Calculated properties

PBEsol ΔSCF on r2SCAN+rVV10 geometries run on Ru(0001)-(2×2) with 0.25 ML of O in hcp sites, surface Ru atom (bonded to O and 9 Ru, and to O of the adsorbate; 0.9 Å below the adsorbate-free surface's top heavy atom) beside intact adsorbed Hf(MeCp)2Me(OMe), coverage 0.57 per nm² (remark: its lab check passed, but had no case like this; at best metastable, as a reacted form is lower) finished: Ru 3d5/2 core-level binding energy relative to EF (calibrated against one experimental peak) = 280.21 eV, Ru 3d5/2 binding energy shift relative to the substrate peak = 0.22 eV